Relaxed structures from a DFT study of a neutral Bi atom on Ge's site in H-covered Ge(110)

They can include metastable forms and reference structures, such as a clean host or a free molecule. Learned potentials proposed many of the starting structures, and made any amorphous part.

A slab (BiGe107H24, net moment 1 μB), relaxed in r2SCAN+rVV10 with the first 24 atoms held:
132
Lattice="12.0007 0 0 0 11.3144 0 0 0 32.5" pbc="T T F"
H 0 0.889 6
H 4 0.889 6
H 8.001 0.889 6
H 2 3.354 6
H 6 3.354 6
H 10.001 3.354 6
H 0 6.546 6
H 4 6.546 6
H 8.001 6.546 6
H 2 9.011 6
H 6 9.011 6
H 10.001 9.011 6
Ge 0 0 7.257
Ge 4 0 7.257
Ge 8.001 0 7.257
Ge 2 4.243 7.257
Ge 6 4.243 7.257
Ge 10.001 4.243 7.257
Ge 0 5.657 7.257
Ge 4 5.657 7.257
Ge 8.001 5.657 7.257
Ge 2 9.9 7.257
Ge 6 9.9 7.257
Ge 10.001 9.9 7.257
Ge 0 1.416 9.237
Ge 4 1.416 9.237
Ge 8.001 1.416 9.237
Ge 2 2.827 9.238
Ge 6.001 2.827 9.238
Ge 10.001 2.828 9.237
Ge 0 7.073 9.237
Ge 4 7.074 9.236
Ge 8.001 7.073 9.237
Ge 2 8.485 9.237
Ge 6 8.485 9.237
Ge 10.001 8.485 9.237
Ge 0 0.001 11.231
Ge 4 0.001 11.231
Ge 8.001 0.001 11.231
Ge 2 4.243 11.231
Ge 6.001 4.243 11.231
Ge 10.001 4.243 11.23
Ge 0 5.658 11.231
Ge 4 5.657 11.227
Ge 8.001 5.658 11.231
Ge 2 9.901 11.23
Ge 6.001 9.901 11.23
Ge 10.001 9.9 11.231
Ge 0 1.415 13.229
Ge 4 1.415 13.229
Ge 8.001 1.415 13.229
Ge 2 2.83 13.231
Ge 6.001 2.83 13.23
Ge 10.001 2.831 13.229
Ge 0 7.072 13.229
Ge 4 7.073 13.224
Ge 8.001 7.072 13.229
Ge 2 8.487 13.229
Ge 6 8.487 13.229
Ge 10.001 8.487 13.23
Ge -0.001 0.003 15.229
Ge 4 0.001 15.229
Ge 8.001 0.003 15.229
Ge 2 4.243 15.231
Ge 6.001 4.243 15.231
Ge 10.001 4.245 15.227
Ge 0 5.66 15.229
Ge 4 5.657 15.222
Ge 8 5.66 15.229
Ge 2 9.902 15.227
Ge 6.001 9.902 15.227
Ge 10.001 9.902 15.229
Ge 4 1.416 17.228
Ge 8.002 1.417 17.228
Ge 11.999 1.417 17.228
Ge 1.999 2.83 17.232
Ge 6.001 2.83 17.233
Ge 10.001 2.835 17.229
Ge 4.001 7.081 17.215
Ge 8.003 7.073 17.229
Ge 11.999 7.073 17.229
Ge 1.998 8.488 17.227
Ge 6.003 8.488 17.228
Ge 10.001 8.492 17.231
Ge 4 0.002 19.228
Ge 8.004 0.009 19.231
Ge 11.998 0.009 19.232
Ge 10.001 4.244 19.229
Ge 2.002 4.25 19.227
Ge 6 4.25 19.227
Ge 0 5.662 19.228
Ge 4 5.661 19.215
Ge 8.001 5.662 19.228
Ge 1.999 9.906 19.22
Ge 6.002 9.906 19.221
Ge 10.001 9.901 19.234
Ge 0.008 1.428 21.226
Ge 4 1.415 21.222
Ge 7.993 1.428 21.226
Ge 2.014 2.844 21.226
Ge 5.986 2.844 21.226
Ge 10.001 2.832 21.225
Ge 0.005 7.069 21.226
Ge 4 7.09 21.189
Ge 7.995 7.069 21.226
Ge 2.001 8.488 21.224
Ge 5.999 8.488 21.224
Ge 10.001 8.477 21.225
Ge 10.001 4.269 23.19
Ge 0.004 5.63 23.191
Ge 7.997 5.63 23.191
Ge 2 9.922 23.194
Ge 6.001 9.922 23.194
Ge 10.001 9.915 23.188
Ge 4 11.306 23.198
Ge 8.004 11.302 23.194
Ge 11.998 11.302 23.194
Ge 1.924 4.144 23.288
Ge 6.077 4.144 23.288
Bi 4 5.68 24.148
H 4 0.895 24.447
H 1.604 3.117 24.394
H 6.396 3.117 24.394
H 10.001 3.371 24.442
H -0.001 6.532 24.442
H 8.002 6.532 24.442
H 2.001 9.02 24.444
H 6 9.02 24.444
H 10.001 9.027 24.448
H 8.012 0.87 24.456
H 11.989 0.87 24.456
H 4 4.757 25.737

A slab (BiGe107H24, net moment 1 μB), relaxed in r2SCAN+rVV10 with the first 24 atoms held:
132
Lattice="12.0007 0 0 0 11.3144 0 0 0 32.5" pbc="T T F"
H 0 0.889 6
H 4 0.889 6
H 8.001 0.889 6
H 2 3.354 6
H 6 3.354 6
H 10.001 3.354 6
H 0 6.546 6
H 4 6.546 6
H 8.001 6.546 6
H 2 9.011 6
H 6 9.011 6
H 10.001 9.011 6
Ge 0 0 7.257
Ge 4 0 7.257
Ge 8.001 0 7.257
Ge 2 4.243 7.257
Ge 6 4.243 7.257
Ge 10.001 4.243 7.257
Ge 0 5.657 7.257
Ge 4 5.657 7.257
Ge 8.001 5.657 7.257
Ge 2 9.9 7.257
Ge 6 9.9 7.257
Ge 10.001 9.9 7.257
Ge -0.001 1.415 9.237
Ge 4 1.416 9.237
Ge 8.001 1.415 9.237
Ge 2 2.827 9.237
Ge 6.001 2.827 9.237
Ge 10.001 2.828 9.237
Ge 0 7.073 9.238
Ge 4 7.074 9.233
Ge 8 7.073 9.238
Ge 2 8.485 9.238
Ge 6.001 8.485 9.238
Ge 10.001 8.485 9.238
Ge -0.001 0.001 11.231
Ge 4 0.001 11.232
Ge 8.001 0.001 11.231
Ge 2 4.242 11.231
Ge 6 4.242 11.231
Ge 10.001 4.244 11.231
Ge 0.001 5.657 11.231
Ge 4 5.657 11.223
Ge 7.999 5.657 11.231
Ge 2 9.901 11.231
Ge 6.001 9.901 11.231
Ge 10.001 9.899 11.232
Ge 4 1.415 13.231
Ge 8.002 1.415 13.229
Ge 12 1.415 13.229
Ge 1.999 2.83 13.232
Ge 6.001 2.83 13.232
Ge 10.001 2.831 13.23
Ge 0.002 7.071 13.23
Ge 4 7.071 13.217
Ge 7.998 7.071 13.23
Ge 2.001 8.488 13.23
Ge 6 8.488 13.23
Ge 10.001 8.482 13.229
Ge 4 0.001 15.23
Ge 1.999 4.241 15.235
Ge 6.001 4.241 15.235
Ge 10.001 4.248 15.227
Ge 0.001 5.659 15.231
Ge 4 5.656 15.214
Ge 7.999 5.659 15.232
Ge 1.998 9.903 15.23
Ge 6.002 9.903 15.23
Ge 10.001 9.893 15.229
Ge 8.006 11.313 15.227
Ge 11.995 11.313 15.227
Ge 4 1.416 17.229
Ge 8.015 1.411 17.227
Ge 11.987 1.411 17.227
Ge 1.989 2.817 17.231
Ge 6.011 2.817 17.231
Ge 10.001 2.844 17.231
Ge 4 7.084 17.201
Ge 8.002 7.071 17.234
Ge 11.999 7.071 17.234
Ge 1.995 8.488 17.229
Ge 6.006 8.488 17.229
Ge 10.001 8.487 17.235
Ge 4 5.62 19.147
Ge 4 0.007 19.229
Ge 8.012 0.007 19.233
Ge 11.989 0.007 19.233
Ge 1.995 4.233 19.227
Ge 6.006 4.233 19.227
Ge 10.001 4.259 19.233
Ge 0.007 5.669 19.24
Ge 7.993 5.669 19.24
Ge 1.996 9.916 19.218
Ge 6.004 9.916 19.218
Ge 10.001 9.884 19.246
Ge 4 1.415 21.223
Ge 8.003 1.434 21.223
Ge 11.998 1.434 21.223
Ge 2.011 2.837 21.238
Ge 5.989 2.837 21.238
Ge 10.001 2.852 21.228
Ge 10.001 8.465 21.247
Ge 0.003 7.066 21.253
Ge 7.997 7.066 21.253
Ge 1.918 8.576 21.251
Ge 6.083 8.576 21.251
Bi 4 6.873 21.591
Ge 4 0.013 23.212
Ge 8.034 0.036 23.219
Ge 11.967 0.036 23.219
Ge 10.001 4.284 23.203
Ge 0.041 5.621 23.223
Ge 7.96 5.62 23.223
Ge 10.001 9.922 23.199
Ge 1.969 9.983 23.234
Ge 6.031 9.983 23.234
Ge 1.932 4.066 23.351
Ge 6.068 4.065 23.351
Ge 4 5.161 24.064
H 4 0.937 24.446
H 1.496 3.014 24.396
H 6.504 3.014 24.396
H 10.001 3.371 24.445
H 8.1 0.935 24.466
H 11.901 0.935 24.466
H 0.026 6.528 24.469
H 7.975 6.528 24.469
H 1.975 9.049 24.461
H 6.026 9.049 24.461
H 10.001 9.047 24.467
H 4 5.215 25.617

A slab (BiGe107H24, net moment 1 μB), relaxed in r2SCAN+rVV10 with the first 24 atoms held:
132
Lattice="12.0007 0 0 0 11.3144 0 0 0 32.5" pbc="T T F"
H 0 0.889 6
H 4 0.889 6
H 8.001 0.889 6
H 2 3.354 6
H 6 3.354 6
H 10.001 3.354 6
H 0 6.546 6
H 4 6.546 6
H 8.001 6.546 6
H 2 9.011 6
H 6 9.011 6
H 10.001 9.011 6
Ge 0 0 7.257
Ge 4 0 7.257
Ge 8.001 0 7.257
Ge 2 4.243 7.257
Ge 6 4.243 7.257
Ge 10.001 4.243 7.257
Ge 0 5.657 7.257
Ge 4 5.657 7.257
Ge 8.001 5.657 7.257
Ge 2 9.9 7.257
Ge 6 9.9 7.257
Ge 10.001 9.9 7.257
Ge -0.001 1.413 9.238
Ge 4 1.412 9.24
Ge 8.001 1.413 9.238
Ge 2 2.823 9.237
Ge 6.001 2.823 9.237
Ge 10.001 2.827 9.238
Ge 0.002 7.075 9.238
Ge 4 7.076 9.227
Ge 7.999 7.075 9.238
Ge 2 8.488 9.239
Ge 6 8.488 9.239
Ge 10.001 8.486 9.239
Ge 4 0.001 11.239
Ge 8.002 0.002 11.236
Ge 11.999 0.002 11.236
Ge 2.001 4.239 11.23
Ge 5.999 4.239 11.23
Ge 10.001 4.253 11.226
Ge 0.005 5.657 11.229
Ge 4 5.654 11.208
Ge 7.995 5.657 11.229
Ge 1.999 9.9 11.239
Ge 6.002 9.9 11.239
Ge 10.001 9.898 11.237
Ge 4 1.417 13.241
Ge 8.012 1.425 13.23
Ge 11.99 1.425 13.23
Ge 1.998 2.831 13.237
Ge 6.002 2.831 13.237
Ge 10.001 2.848 13.226
Ge 0.003 7.063 13.232
Ge 4 7.066 13.202
Ge 7.997 7.063 13.232
Ge 2 8.483 13.24
Ge 6 8.483 13.24
Ge 10.001 8.469 13.227
Ge 4 -0.001 15.239
Ge 8.028 0.001 15.22
Ge 11.973 0.001 15.22
Ge 1.994 4.242 15.245
Ge 6.007 4.242 15.245
Ge 10 4.235 15.248
Ge 4 5.654 15.191
Ge 8.005 5.658 15.242
Ge 11.996 5.658 15.242
Ge 1.981 9.923 15.224
Ge 6.02 9.923 15.224
Ge 10.001 9.871 15.227
Ge 4 7.216 17.048
Ge 8.02 1.382 17.241
Ge 11.981 1.382 17.241
Ge 1.978 2.787 17.222
Ge 6.022 2.787 17.222
Ge 0.004 7.067 17.247
Ge 7.997 7.067 17.247
Ge 1.969 8.533 17.228
Ge 6.032 8.533 17.228
Ge 4 1.4 17.25
Ge 10.001 2.828 17.259
Ge 10.001 8.482 17.251
Ge 4 0 19.262
Ge 1.821 4.086 19.265
Ge 6.179 4.086 19.265
Ge 10 4.247 19.261
Bi 4 5.696 19.321
Ge 8.021 5.668 19.262
Ge 11.98 5.668 19.262
Ge 2.007 9.892 19.276
Ge 5.994 9.892 19.277
Ge 10.001 9.887 19.262
Ge 8.002 11.307 19.271
Ge 11.999 11.307 19.271
Ge 4 1.402 21.264
Ge 8.03 1.377 21.296
Ge 11.972 1.377 21.296
Ge 1.972 2.777 21.298
Ge 6.028 2.777 21.298
Ge 10.001 2.829 21.258
Ge 0.008 7.071 21.273
Ge 7.992 7.071 21.273
Ge 1.969 8.545 21.334
Ge 6.032 8.545 21.334
Ge 10.001 8.478 21.265
Ge 4 7.233 21.593
Ge 10.001 4.252 23.237
Ge 8.003 5.637 23.242
Ge 11.998 5.637 23.242
Ge 4 0.008 23.263
Ge 1.988 4.242 23.25
Ge 6.013 4.242 23.25
Ge 10.001 9.862 23.272
Ge 1.971 9.975 23.302
Ge 6.029 9.975 23.302
Ge 8.054 11.309 23.301
Ge 11.948 11.309 23.301
Ge 4 5.611 23.404
H 4 0.945 24.488
H 8.121 0.921 24.531
H 11.88 0.921 24.531
H 1.95 3.33 24.494
H 6.051 3.33 24.493
H 10.001 3.361 24.494
H 0.002 6.532 24.497
H 7.999 6.532 24.497
H 10.001 8.941 24.508
H 1.994 9.047 24.533
H 6.007 9.048 24.533
H 4.001 6.31 24.778

A slab (BiGe107H24, net moment 1 μB), relaxed in r2SCAN+rVV10 with the first 24 atoms held:
132
Lattice="12.0007 0 0 0 11.3144 0 0 0 32.5" pbc="T T F"
H 0 0.889 6
H 4 0.889 6
H 8.001 0.889 6
H 2 3.354 6
H 6 3.354 6
H 10.001 3.354 6
H 0 6.546 6
H 4 6.546 6
H 8.001 6.546 6
H 2 9.011 6
H 6 9.011 6
H 10.001 9.011 6
Ge 0 0 7.257
Ge 4 0 7.257
Ge 8.001 0 7.257
Ge 2 4.243 7.257
Ge 6 4.243 7.257
Ge 10.001 4.243 7.257
Ge 0 5.657 7.257
Ge 4 5.657 7.257
Ge 8.001 5.657 7.257
Ge 2 9.9 7.257
Ge 6 9.9 7.257
Ge 10.001 9.9 7.257
Ge 4 1.414 9.243
Ge 8.002 1.413 9.241
Ge 12 1.413 9.241
Ge 1.999 2.827 9.242
Ge 6.002 2.827 9.242
Ge 10.001 2.829 9.242
Ge 0.004 7.074 9.236
Ge 4 7.08 9.221
Ge 7.997 7.074 9.236
Ge 2 8.489 9.239
Ge 6.001 8.489 9.239
Ge 10.001 8.477 9.233
Ge 2 4.245 11.237
Ge 6.001 4.245 11.237
Ge 10.001 4.259 11.228
Ge 0.004 5.665 11.233
Ge 4.001 5.661 11.202
Ge 7.997 5.665 11.233
Ge 1.998 9.9 11.24
Ge 6.003 9.899 11.24
Ge 10.001 9.882 11.229
Ge 4 11.313 11.242
Ge 8.012 11.305 11.232
Ge 11.99 11.305 11.232
Ge 4.001 1.417 13.24
Ge 8.029 1.417 13.219
Ge 11.973 1.417 13.219
Ge 1.981 2.808 13.222
Ge 6.02 2.808 13.222
Ge 10.001 2.86 13.229
Ge 4 7.073 13.189
Ge 8.006 7.068 13.243
Ge 11.996 7.068 13.243
Ge 1.993 8.485 13.245
Ge 6.008 8.485 13.245
Ge 10.001 8.492 13.249
Ge 4.001 5.512 15.049
Ge 8.023 0.033 15.239
Ge 11.979 0.033 15.239
Ge 1.968 4.196 15.229
Ge 6.033 4.196 15.229
Ge 1.975 9.945 15.22
Ge 6.026 9.945 15.22
Ge 4.001 0.013 15.252
Ge 10.001 4.244 15.257
Ge 0.003 5.662 15.251
Ge 7.998 5.662 15.251
Ge 10.001 9.901 15.259
Ge 4 1.412 17.265
Ge 8.004 1.413 17.273
Ge 11.998 1.413 17.273
Ge 2.003 2.828 17.271
Ge 5.998 2.827 17.271
Ge 10.001 2.836 17.27
Bi 4 7.067 17.284
Ge 8.028 7.063 17.267
Ge 11.973 7.063 17.267
Ge 10.001 8.491 17.268
Ge 1.805 8.656 17.268
Ge 6.196 8.655 17.268
Ge 4 0.018 19.279
Ge 8.022 0.037 19.309
Ge 11.979 0.037 19.31
Ge 1.97 4.191 19.316
Ge 6.031 4.191 19.316
Ge 10.001 4.24 19.283
Ge 0.004 5.656 19.278
Ge 7.997 5.656 19.278
Ge 1.977 9.947 19.314
Ge 6.023 9.947 19.314
Ge 10.001 9.904 19.276
Ge 4 5.511 19.519
Ge 4 1.419 21.289
Ge 8.032 1.416 21.329
Ge 11.969 1.416 21.329
Ge 1.979 2.806 21.32
Ge 6.021 2.806 21.32
Ge 10.001 2.865 21.314
Ge 8.003 7.069 21.274
Ge 11.998 7.069 21.274
Ge 1.995 8.482 21.28
Ge 6.005 8.482 21.28
Ge 10.001 8.485 21.27
Ge 4 7.07 21.387
Ge 1.995 4.261 23.279
Ge 6.005 4.261 23.279
Ge 10 4.298 23.281
Ge 0.008 5.665 23.265
Ge 7.992 5.665 23.265
Ge 1.996 9.909 23.257
Ge 6.004 9.909 23.257
Ge 10 9.869 23.274
Ge 4 11.288 23.252
Ge 8.018 11.273 23.283
Ge 11.983 11.273 23.283
Ge 4 5.642 23.361
H 8.017 0.839 24.548
H 11.984 0.839 24.548
H 4 0.87 24.506
H 1.959 3.362 24.532
H 6.041 3.362 24.532
H 10 3.396 24.53
H 0.023 6.585 24.501
H 7.977 6.585 24.501
H 10 8.949 24.51
H 2.009 9 24.502
H 5.991 9 24.501
H 4 6.466 24.664

A slab (BiGe107H24, net moment 1 μB), relaxed in r2SCAN+rVV10 with the first 24 atoms held:
132
Lattice="12.0007 0 0 0 11.3144 0 0 0 32.5" pbc="T T F"
H 0 0.889 6
H 4 0.889 6
H 8.001 0.889 6
H 2 3.354 6
H 6 3.354 6
H 10.001 3.354 6
H 0 6.546 6
H 4 6.546 6
H 8.001 6.546 6
H 2 9.011 6
H 6 9.011 6
H 10.001 9.011 6
Ge 0 0 7.257
Ge 4 0 7.257
Ge 8.001 0 7.257
Ge 2 4.243 7.257
Ge 6 4.243 7.257
Ge 10.001 4.243 7.257
Ge 0 5.657 7.257
Ge 4 5.657 7.257
Ge 8.001 5.657 7.257
Ge 2 9.9 7.257
Ge 6 9.9 7.257
Ge 10.001 9.9 7.257
Ge 4 1.417 9.242
Ge 8.023 1.42 9.229
Ge 11.979 1.42 9.229
Ge 1.984 2.809 9.228
Ge 6.017 2.809 9.228
Ge 10.001 2.85 9.241
Ge 4 7.082 9.213
Ge 8.006 7.069 9.245
Ge 11.995 7.069 9.246
Ge 1.991 8.486 9.248
Ge 6.009 8.486 9.248
Ge 10.001 8.492 9.249
Ge 4 5.521 11.071
Ge 4 0.014 11.25
Ge 8.023 0.032 11.237
Ge 11.978 0.032 11.237
Ge 1.969 4.199 11.229
Ge 6.031 4.199 11.229
Ge 0.003 5.662 11.25
Ge 7.998 5.662 11.25
Ge 1.975 9.946 11.219
Ge 6.026 9.946 11.219
Ge 10.001 4.245 11.255
Ge 10 9.899 11.256
Ge 4 1.411 13.265
Ge 8.005 1.413 13.269
Ge 11.996 1.413 13.269
Ge 2 2.826 13.267
Ge 6 2.826 13.267
Ge 10.001 2.839 13.268
Bi 4.001 7.077 13.293
Ge 8.03 7.062 13.267
Ge 11.972 7.062 13.267
Ge 10.001 8.491 13.268
Ge 1.8 8.657 13.267
Ge 6.201 8.658 13.267
Ge 4 0.014 15.28
Ge 8.024 0.034 15.303
Ge 11.977 0.034 15.303
Ge 1.966 4.192 15.311
Ge 6.034 4.192 15.311
Ge 10.001 4.242 15.282
Ge 0.003 5.66 15.284
Ge 7.998 5.659 15.284
Ge 1.974 9.946 15.316
Ge 6.026 9.947 15.316
Ge 10 9.901 15.278
Ge 4 5.503 15.511
Ge 4 1.415 17.293
Ge 8.028 1.414 17.323
Ge 11.973 1.414 17.323
Ge 1.981 2.806 17.318
Ge 6.019 2.806 17.318
Ge 10.001 2.859 17.31
Ge 8.005 7.068 17.291
Ge 11.996 7.068 17.291
Ge 1.994 8.483 17.291
Ge 6.007 8.483 17.291
Ge 10.001 8.49 17.287
Ge 4 7.072 17.365
Ge 2 4.247 19.301
Ge 6 4.247 19.3
Ge 10.001 4.262 19.306
Ge 0.004 5.668 19.303
Ge 7.996 5.668 19.303
Ge 1.999 9.893 19.3
Ge 6.002 9.893 19.3
Ge 10 9.875 19.31
Ge 4 11.308 19.289
Ge 8.011 11.299 19.308
Ge 11.989 11.299 19.308
Ge 4 5.665 19.359
Ge 4 1.413 21.283
Ge 8.003 1.412 21.296
Ge 11.998 1.411 21.296
Ge 1.998 2.825 21.291
Ge 6.002 2.825 21.291
Ge 10 2.829 21.29
Ge 0.006 7.071 21.306
Ge 7.994 7.071 21.306
Ge 2.001 8.491 21.309
Ge 5.999 8.491 21.309
Ge 10 8.473 21.31
Ge 4 7.074 21.356
Ge 2 4.242 23.276
Ge 6 4.242 23.276
Ge 10 4.252 23.268
Ge 0.003 5.631 23.272
Ge 4 5.627 23.316
Ge 7.996 5.631 23.272
Ge 1.999 9.93 23.275
Ge 6.002 9.93 23.275
Ge 10 9.916 23.275
Ge 4 11.311 23.266
Ge 8.005 11.308 23.277
Ge 11.996 11.307 23.277
H 4 0.906 24.511
H 8.012 0.89 24.53
H 11.989 0.89 24.53
H 1.986 3.335 24.522
H 6.013 3.335 24.522
H 10 3.354 24.52
H 0.002 6.527 24.526
H 7.997 6.527 24.526
H 2.004 9.032 24.528
H 5.996 9.032 24.527
H 10 9.026 24.533
H 4 6.483 24.597

A slab (BiGe107H23), relaxed in r2SCAN+rVV10 with the first 24 atoms held:
131
Lattice="12.0007 0 0 0 11.3144 0 0 0 32.5" pbc="T T F"
H 0 0.889 6
H 4 0.889 6
H 8.001 0.889 6
H 2 3.354 6
H 6 3.354 6
H 10.001 3.354 6
H 0 6.546 6
H 4 6.546 6
H 8.001 6.546 6
H 2 9.011 6
H 6 9.011 6
H 10.001 9.011 6
Ge 0 0 7.257
Ge 4 0 7.257
Ge 8.001 0 7.257
Ge 2 4.243 7.257
Ge 6 4.243 7.257
Ge 10.001 4.243 7.257
Ge 0 5.657 7.257
Ge 4 5.657 7.257
Ge 8.001 5.657 7.257
Ge 2 9.9 7.257
Ge 6 9.9 7.257
Ge 10.001 9.9 7.257
Ge 0 1.415 9.237
Ge 4 1.416 9.237
Ge 8 1.416 9.237
Ge 2 2.828 9.237
Ge 6 2.828 9.238
Ge 10.001 2.827 9.237
Ge 0 7.073 9.237
Ge 4 7.072 9.239
Ge 8.001 7.073 9.237
Ge 2 8.484 9.237
Ge 6 8.484 9.237
Ge 10.001 8.485 9.237
Ge 0 0 11.231
Ge 4 0 11.23
Ge 8 0 11.231
Ge 2 4.243 11.231
Ge 6 4.243 11.231
Ge 10.001 4.242 11.23
Ge 0 5.657 11.23
Ge 4 5.658 11.234
Ge 8.001 5.657 11.23
Ge 2.001 9.9 11.23
Ge 6 9.9 11.23
Ge 10.001 9.9 11.23
Ge 0.001 1.414 13.229
Ge 4 1.414 13.229
Ge 8 1.414 13.229
Ge 2.001 2.829 13.229
Ge 6 2.829 13.229
Ge 10.001 2.828 13.228
Ge 0 7.072 13.228
Ge 4 7.07 13.235
Ge 8 7.072 13.228
Ge 2.001 8.486 13.228
Ge 6 8.486 13.228
Ge 10.001 8.487 13.228
Ge 0.001 0 15.228
Ge 4 0 15.228
Ge 8 0 15.228
Ge 2 4.243 15.229
Ge 6 4.243 15.229
Ge 10.001 4.244 15.225
Ge 0 5.658 15.227
Ge 4 5.659 15.239
Ge 8 5.658 15.227
Ge 2.001 9.899 15.228
Ge 6 9.899 15.227
Ge 10.001 9.9 15.227
Ge 4 1.415 17.228
Ge 8.002 1.415 17.227
Ge 11.999 1.415 17.227
Ge 2 2.83 17.228
Ge 6.001 2.83 17.228
Ge 10.001 2.832 17.224
Ge -0.001 7.071 17.226
Ge 4 7.07 17.246
Ge 8.001 7.071 17.226
Ge 2 8.485 17.227
Ge 6 8.485 17.226
Ge 10.001 8.486 17.226
Ge 4 -0.001 19.223
Ge 8.003 0.002 19.224
Ge 11.999 0.002 19.225
Ge 1.997 4.244 19.227
Ge 6.003 4.244 19.227
Ge 10.001 4.243 19.223
Ge 8.002 5.66 19.226
Ge 11.999 5.66 19.226
Ge 1.997 9.902 19.22
Ge 6.003 9.902 19.22
Ge 10.001 9.898 19.225
Ge 4 5.652 19.25
Ge 0.002 1.415 21.221
Ge 4 1.409 21.221
Ge 7.999 1.415 21.22
Ge 2.005 2.827 21.216
Ge 5.995 2.826 21.216
Ge 10.001 2.826 21.216
Ge 0.003 7.073 21.222
Ge 4 7.075 21.245
Ge 7.997 7.073 21.222
Ge 2.002 8.491 21.214
Ge 5.998 8.491 21.214
Ge 10 8.483 21.22
Ge 1.958 4.214 23.214
Ge 6.042 4.214 23.214
Ge 10.001 4.255 23.185
Ge 8.01 5.631 23.185
Ge 11.991 5.631 23.186
Ge 1.997 9.918 23.19
Ge 6.003 9.919 23.189
Ge 10.001 9.913 23.193
Ge 4 11.298 23.196
Ge 8.004 11.301 23.194
Ge 11.997 11.301 23.195
Bi 4 5.92 23.729
H 4 0.883 24.448
H 1.843 3.274 24.434
H 6.157 3.274 24.433
H 10.001 3.361 24.44
H 8.003 6.522 24.444
H 11.998 6.523 24.444
H 1.998 9.017 24.441
H 6.001 9.017 24.441
H 10.001 9.019 24.448
H 8.005 0.878 24.45
H 11.996 0.878 24.451
